Computed values

r2SCAN+rVV10 predicts that the reaction Mo(MeCp)(CO)2(NO) → O* + C8H7MoNO2* (Mo(MeCp)(CO)2(NO) = dicarbonyl(methylcyclopentadienyl)(nitrosyl)molybdenum) at a full inhibitor layer of bis(dimethylamino)dimethylsilane (bound by SiMe2(NMe2)2 → SiC4H12N* + C2H6N*; 1.3 per nm²) on bare W(110) surface (1.48 nm² cell) (remark: an unconfirmed saddle; the inhibitors move aside, over an unknown barrier) has a d(N–O) of the reacting pair at the TS of 1.64 Å, a d(N–W) of the reacting pair at the TS of 2.82 Å and a d(O–W) of the reacting pair at the TS of 3.79 Å.
RPBE//rev-vdW-DF2 gives the loss of one F atom from adsorbed IrF5 to the Ir(111) surface, leaving IrF4* and F* (remark: this method puts whole depositions too far uphill) a reaction energy with each species adsorbed separately of -0.42 eV.
PBEsol on rescaled r2SCAN geometries predicts that a freestanding 0.46-nm-diameter nanowire oriented along the [0001] direction of Os (P63/mmc, No. 194) (5 atoms per repeat) (remark: not checked against measurements; the relaxation wasn't fully converged) has an energy per atom relative to the bulk crystal at 0 K of 3.210 eV atom⁻¹ and a (E − E_bulk)/A at 0 K (A the nominal surface area) of 4.19 J m-2.
r2SCAN + T-matrix and Boltzmann transport predicts that Cd on Al's site in α-Al2O3 (R-3c) (charge -1, no free-carrier scattering, 1e20 defects/cm³, averaged over directions) (remark: this method missed its lab check on dopants that give free carriers; may not be converged in the phonon mesh) has a lattice thermal conductivity κ_L at 300 K in the mass-only approximation for defect scattering of 30.6 W/mK.
optB88-vdW//r2SCAN+rVV10 gives RuO4 adsorbed on a full inhibitor layer of butyltrihydroxysilane (bound by Si(nBu)(OH)3 + NH2* → SiC4H11O3* + NH3; 3.4 per nm²), less one molecule per cell, on amorphous Si3N4 with 4.3 NH2 and 4.3 NH per nm² (1.16 nm² cell) (remark: not checked against measurements; one patch of a glass that a learned potential made; the reference layer relaxed to a lower form; the slab has a lower form) an adsorption energy of the intact molecule, negative when bound of -0.95 eV.
r²SCAN predicts that the (10-10) IDB* in BN (P63mc, No. 186) (repeated every 31 Å) (remark: not checked against measurements) has a calculated band gap of the unfaulted crystal of 5.735 eV.
HSE06 on r2SCAN+rVV10 geometries predicts that tetragonal (P42/nmc) HfO2 co-doped with Al on 3.12% and Gd on 3.12% of the cation sites, with compensating vacancies on 1.56% of the O sites (stress-free, one quasi-random Hf30AlGdO63 cell) (remark: not checked against measurements; the tetragonal cell is distorted, and is tetragonal only on average; 4f levels left out) has a calculated energy gap (counting any defect levels) of 6.1 eV.
optB88-vdW//rev-vdW-DF2 gives the loss of one O atom from adsorbed CHCHO to the Ni(111) surface, leaving C2H2* and O* (remark: the same calculation in rev-vdW-DF2 missed its lab check) an energy barrier for the surface reaction from the adsorbed initial state of 1.03 eV.